Computed values

Calculations on gaseous nPr⁻ (singlet, anion of: propyl radical) with ωB97X-D3(BJ) (remark: the ion is at best metastable) yield a Hirshfeld q_min(CH2) of -0.67 e, a highest Hirshfeld charge on any CH2 group of -0.17 e and a Hirshfeld charge of the CH3 group of -0.16 e.

With r2SCAN+rVV10, we obtain for the reaction Sn-O + HF → Sn-F + H-O of one molecule with one Sn-O bond in amorphous SnO2 network (final state of the reaction at one typical site: 2.02 Å bond, attacked Sn with 6 O neighbors, leaving O with 3 Sn neighbors, angles to the bond 123° and 139°) (remark: a learned potential made the glass; other bonds change too; the molecule splits at another bond first; the attacked bond doesn't fully break) a partial charge of the attacked tin from Bader analysis of 2.57 e, a net atomic charge of the leaving O from Bader analysis of -1.28 e, a Bader charge of the fluorine from the molecule of -0.80 e and a Bader effective charge of the H atom that undergoes transfer of 0.65 e.

Calculations on an O atom (of a hydroxyl; neighbours Ga at 1.99 Å (which has 5 O), Zn at 2.01 Å (4 O), Zn at 2.18 Å (5 O); H at 0.979 Å; 0.98 Å from the defect) at interstitial H (charge +1; as a hydroxyl; nearest metals Zn at 2.4 Å, Ga at 2.5 Å, Zn at 2.7 Å, Zn at 2.7 Å and Zn at 2.7 Å) in amorphous In-Ga-Zn oxide (In:Ga:Zn = 1:1:4) with HSE06 ΔSCF on r2SCAN geometries (remark: a learned potential made the glass; includes a lasting rearrangement of the glass; without the cell's charged background, about 0.2 eV higher per unit of positive charge) yield an O 1s XPS binding energy shift vs. the mean over O atoms in the defect-free film of 1.52 eV.

Calculations on the reaction [C6H6N]* + HfCp(NMe2)3 → NMe2* + [C6H6N]Hf(C5H5)(NMe2)2 (HfCp(NMe2)3 = (cyclopentadienyl)tris(dimethylamido)hafnium) at a full inhibitor layer of aniline (bound by aniline → C6H6N* + ½ H2; 5.4 per nm²) on clean copper (111) surface (surface cell area 1.48 nm²) with optB88-vdW//r2SCAN+rVV10 (remark: not checked against measurements; a surface atom is drawn up, over an unknown barrier; an inhibitor lifts off the surface, over an unknown barrier; from a constrained structure, not a true saddle) yield an apparent barrier (transition state vs. separated reactants) of 1.78 eV and a surface reaction barrier starting from the adsorbed state of 2.57 eV.

Calculations on Ga-site Pt (Pt_Ga) in monoclinic Ga2O3 (Ga site surrounded by 6 O atoms averaging 2.00 Å away, m_tot(q = 0) = 1 μB, m_tot(q = -1) = 0 μB) with HSE yield a (-1/0) defect level above the top of the valence band of 4.09 eV and a (-1/0) defect level below the bottom of the conduction band of 0.12 eV.

With PBEsol ΔSCF on r2SCAN geometries, we obtain for an O vacancy complexed with Zr-site Al (V_O–Al_Zr) in HfZrO4 in Pc, #7 (polar orthorhombic phase, Hf and Zr in alternate (001) planes, charge -1, on the O site with 2 Hf at 2.12 to 2.24 Å and 2 Zr at 2.15 to 2.26 Å, atom: O with 1 Al at 1.94 Å, 2 Hf at 2.05 to 2.24 Å and 1 Zr at 2.59 Å, 1.9 Å from the defect) (remark: such values missed their lab check) an O 1s core-level shift relative to the same site in the perfect crystal of -0.51 eV and an O 1s core-level binding energy shift relative to the average over O sites in the perfect crystal of -0.29 eV.

Calculations on a Si atom (bonded to 1 Cl at 2.07 Å and 3 Si at 2.30 to 2.37 Å; bonded to the added Cl; 0.9 Å into the Si from the interface) at a Si dangling bond (backed by three Si, a centre of the Pb family) with added Cl (charge 0; 0.2 Å into the Si from the interface) in a stack of SiO2 on Si(001) (model 3) with PBEsol ΔSCF on HSE06 geometries (remark: atoms' shifts narrowly missed their lab check; one small model of the interface; the frozen core made Si's shifts 12% too large in test molecules) yield a Si 2p core-level shift relative to the same atom in the defect-free structure of 0.65 eV, a Si 2p initial-state shift referenced to the same atom without the defect of 0.68 eV and a final-state (screening) contribution to the Si 2p binding energy shift relative to the same atom in the defect-free structure of -0.03 eV.

Calculations on a surface Hf atom (bonded to 6 O, and to F of the adsorbate; 3.1 Å below the adsorbate-free surface's top heavy atom) beside intact adsorbed SiF4 on am-HfO2 with a surface OH concentration of 6.7 per nm² (coverage 0.84 × 10¹⁴ cm⁻²) with r2SCAN on r2SCAN+rVV10 geometries (remark: one small patch, and a learned potential made the glass) yield a Bader charge on Hf in the ground state of 2.70 e and a Q_Bader of Hf (final state, incl. core-hole charge) of 2.85 e.

Calculations on a Si vacancy complexed with Si-site C (V_Si–C_Si) in β-Si3N4 in P63/m, #176 (charge -4, C1 symmetry, local vibrational mode: the highest of 2 found about its light atoms, mainly a stretch of N-C) with HSE06 at r2SCAN's lattice (remark: the structure may be metastable in r2SCAN; further local modes may be missing) yield a harmonic frequency of 1717 cm-1.

With B2GP-PLYP-D3(BJ)//ωB97X-D3(BJ), we obtain for the gas-phase dissociative ionization e⁻ + Zn(NHtBu)2 → Zn(NHtBu)⁺ + NHtBu + 2 e⁻ (remark: not checked against measurements) a reaction threshold energy from thermochemistry at 0 K of 10.74 eV.

With ωB97X-D3(BJ), we obtain for the gas-phase protolysis WOCl4 + (CH3)3CNH2 → WO((CH3)3CNH)Cl3 + HCl a ΔS‡ (298 K, 1 bar, singlet path, vs. separated reactants) of -179.3 J/(mol K) and a ZPE contribution to ΔH‡ relative to the separated reactants on the singlet surface of -8.7 kJ mol⁻¹.

With r2SCAN+rVV10, we obtain for the reaction P2(g) → P2* (adsorption of a growth species) on hydrogen-covered GaP(001)-(2×2) surface (one H on each dimer, 1.18 nm² cell) a change in the cell's outward dipole (with the molecule adsorbed, from the slab before adsorption) of -0.08 e Å.

Calculations on polar orthorhombic (Pca21) Hf0.5Zr0.5O2 with Te on 3.12% of the cation sites (stress-free, one quasi-random Zr16Hf15TeO64 cell, uniform polarization reversal with the polar and spacer layers swapping roles) with HSE06 on r2SCAN+rVV10 geometries (remark: not checked against measurements; may be too low, as this method's own top may lie elsewhere; another path to the same state is lower) yield a ΔEsw (switching barrier) of 46.1 meV per formula unit.

With HSE06 on r2SCAN geometries, we obtain for an extra Al atom in organosilicate glass (SiCOH) with CH2 as a quarter of its bridges (Fermi level at mid-gap) (remark: not checked against measurements; the glass is a bond-switching model) an energetically favoured charge state of 1 e.

With r2SCAN ΔSCF on r2SCAN+rVV10 geometries, we obtain for a C atom (in C2H5O2; bonded to 3 H and C) of reacted acetic acid (turned into C2H5O2 (with H from the slab, on Si)) on fully H-covered Si(110) (one terminal H per top Si) (coverage 0.80 × 10¹⁴ cm⁻²) (remark: not checked against measurements; other products may be lower) a C 1s binding energy minus that of C bonded to 3 H and C in gaseous AcOH of -1.78 eV, an initial-state C 1s CLS vs. C with 3 H and one C as nearest neighbors in AcOH vapor of -0.28 eV and a core-hole screening contribution to the C 1s binding energy shift with respect to C bound to 3 H and another C in gaseous AcOH of -1.50 eV.

With RPBE//r2SCAN+rVV10, we obtain for dicarbonyl(cyclopentadienyl)cobalt adsorbed on bare W(110) (1.13 nm² cell) (remark: not checked against measurements; the adsorbed molecule has a nearly broken bond) an E_ads of the molecule (negative = bound) of -2.08 eV.

With r²SCAN, we obtain for a single Al adatom on the La-terminated (331) surface of C15-Al2La (most stable bulk-truncated termination) (remark: not checked against measurements; uses lower magnetic states in which it wasn't relaxed; this ideal face wouldn't be stable in equilibrium) an E_f^eff at 300 °C (relative to stoichiometric bulk) of -0.10 eV.

Calculations on oxygen atom at a regular site near the amorphous HfO2/amorphous In2O3 interface (6.5 Å into the amorphous In2O3 from interface 1, total charge +1, reaction: O-H → H on another O, sought towards the channel's middle) with HISS (remark: one path at one site in one model; the reactants have a lower arrangement; not checked against measurements) yield a barrier for the forward reaction of 0.60 eV.

With rev-vdW-DF2, we obtain for the reaction cyclo[C(CH3)CH2CH2CHCH]* → MeCpH* + H* on Ru(0001) (MeCpH: 1-methylcyclopentadiene) (remark: not checked against measurements) a reaction energy relative to isolated adsorbed species, without coadsorbate interactions of -0.46 eV.

With HSE06//r2SCAN+rVV10, we obtain for a restructured hexagonal La2O3(0001) surface, hydroxylated with OH groups, onto which 3.3 HF per nm² have been adsorbed (1.20 nm² supercell) (remark: a rebuilt layer, which a real surface needn't reach) a valence-band maximum (VBM) of the upper half-slab on the absolute vacuum scale of -5.76 eV and a LUMO energy of the top half of the slab with respect to the vacuum level of -0.93 eV.

With CCSD(T)//PBE0-D3(BJ), we obtain for the gas-phase reaction MoBr4 + H2 → MoHBr3 + HBr (remark: not checked against measurements) a reaction enthalpy at 298 K of 104.5 kJ mol⁻¹.

Calculations on the polar Pca2₁ phase of HfO2 with 6.25 cat.% La and F on 3.12% of anion sites (σ = 0, Hf30La2O62F2 SQS (one configuration), homogeneous P reversal through P4_2/nmc) with HSE06 on r2SCAN+rVV10 geometries (remark: not checked against measurements; the tetragonal structure is distorted) yield a ΔEsw (switching barrier) of 64.2 meV per formula unit.

With r2SCAN+rVV10, we obtain for one Cu atom on free-standing pristine monolayer 1H-WSe2, at 4% biaxial tension (at the first-order saddle point of the penetration path) an out-of-plane distance from the centre plane of the sheet of 0.00 angstrom, a Bader charge of Cu of 0.10 e, a site-projected moment of Cu (Hirshfeld scheme) of 0.11 μB, a total spin magnetic moment of 1 μB, a distance of closest approach between Cu and W atoms of 2.33 angstrom and a distance of closest approach between Cu and Se atoms of 2.53 angstrom.

With scalar-relativistic ωB97M-V, we obtain for an isolated Pd⁰–Ir⁰ atom pair (lowest-energy state found, with respect to the isolated atoms) (remark: not checked against measurements) an E_int at R = 0.9 Å of 419.4 eV and an E_int at R = 1 Å of 253.8 eV.

Calculations on polar orthorhombic (Pca21) ZrO2 with Lu on 6.25% of the cation sites and compensating vacancies on 1.56% of the O sites ((001) film, equibiaxial strain -2%, one SQS realization, cell contents Zr30Lu2O63) with GGA-PBEsol (remark: not checked against measurements) yield an εr^S (static, mean) of 24.7, a static dielectric constant normal to the film at fixed strain of 27.8, a direction-averaged optical permittivity of 5.44, an εaa(0) at fixed strain, a being the long axis of 20.8, a static dielectric constant along b at fixed strain of 25.4 and a static k value along the polar c axis at fixed strain of 27.8.

With B2GP-PLYP-D3(BJ)//ωB97X-D3(BJ), we obtain for the gas-phase dissociative electron attachment e⁻ + SiOF2 → SiOF⁻ + F (remark: not checked against measurements) a reaction threshold energy from thermochemistry at 0 K of 3.27 eV.

Calculations on an O atom (bonded to 3 In and 1 Zn; 3.03 Å from the defect) at an O vacancy holding one H (charge +1; as H on metal; the missing O was bonded to 2 In and 1 Zn; nearest metals In at 2.1 Å, In at 2.1 Å, Zn at 2.2 Å, In at 3.2 Å and Zn at 3.2 Å) in amorphous In-Ga-Zn oxide (In:Ga:Zn = 5:1:3) with r²SCAN (remark: not checked against measurements; a learned potential made the glass; without the cell's charged background, about 0.2 eV higher per unit of positive charge; with the core hole its sign may differ) yield an initial-state O 1s binding energy relative to the average for oxygen in the defect-free film of 0.98 eV and a change in the atom's initial-state O 1s binding energy on introducing the defect of -0.07 eV.

Calculations on an In atom (bonded to 5 O at 2.02 to 2.20 Å) in non-crystalline In–Ga–Zn oxide with [In]:[Ga]:[Zn] = 4:2:3 (defect-free, melt-quenched sample 1) with r2SCAN with semicore states (remark: such values missed their lab check, which had only other elements; a learned potential made the glass) yield a C_Q (e²qQ/h) of ¹¹⁵In of -174 MHz.

Calculations on gaseous GeH3Et with PBE0-D3(BJ) yield a r(Ge-H) between the central atom and the ligand of 1.532 angstrom, a r(Ge-C) between the central atom and the ligand of 1.953 angstrom, an intrinsic atomic orbital charge on the central Ge of 0.49 e and a Q_Bader of the central Ge of 1.41 e.

With r2SCAN + Boltzmann transport with a constant mean free path, we obtain for Pt3Sb in I4/mmm (r2SCAN structure) (remark: this method missed its lab check; so anisotropic that a polycrystal's value can lie far from the mean) an ordinary RH at 295 K (H ∥ a, low-field limit, negative if electron-like) of 17.9 ×10⁻¹⁰ m³/C, a 295 K low-field ordinary Hall coefficient (B along c, electrons negative, holes positive) of 9.32 ×10⁻¹⁰ m³/C and a directional mean of the ordinary Hall coefficient for ωcτ ≪ 1 at 295 K (RH < 0 for electrons) of 15.0 ×10⁻¹⁰ m³/C.

With RPBE//rev-vdW-DF2, we obtain for the reaction tmeda* → CH3N(CH3)CH2CHN(CH3)CH3* + H* on Si-terminated NiSi2(111) (tmeda: tetramethylethylenediamine) (remark: the barrier may be too low, as DFT didn't follow the whole path; the reactant is unbound in this method, so this means little) a reaction barrier measured from the adsorbed reactant of 1.26 eV.

Calculations on a Zn atom (bonded to 5 O; 3.14 Å from the defect) at an O vacancy holding one H (charge +1; as H on metal; the missing O was bonded to 3 Ga; nearest metals Ga at 1.8 Å, Ga at 2.0 Å, Ga at 2.2 Å, Ga at 3.1 Å and Zn at 3.1 Å) in non-crystalline In–Ga–Zn oxide with [In]:[Ga]:[Zn] = 1:4:1 with HSE06 on r2SCAN geometries (remark: such values missed their lab check; a learned potential made the glass; the sign means little, as η is near 1) yield a QCC C_Q for Zn-67 of -16.3 MHz.